DFT results

Ga7PAs5Sb (space group R3m, #160)
functional: DFT (LDA)
volume: 23 Å³/atom

YCd4SbO4 (space group P4/mmm, #123), at 2.5 GPa
functional: DFT-HSE06
calculated smallest direct gap: 0.755 eV

KLaTi2O6 (space group P4/mmm, #123)
functional: DFT-PBEsol
energy relative to the Amm2 order: 20.00 meV/atom

Sr2HfPbO6 (space group I4/m, #87)
functional: DFT-PBEsol
mean electron mass: 0.40 m_e